Simulation summary

Formula	Space group	Case	Theory	Result
Ca3Pt2Ga9	C2/m, No. 12	Ta_Ca center (16-fold site), substitution level 1/6	HSE06	N(E) within ~0.4 eV of E_F 0.241 states/eV per atom
Ir3RhIn4	I4/mmm, No. 139	(100) slab, 4.6 Å slab	PBEsol	surface energy γ 1.42 J m⁻²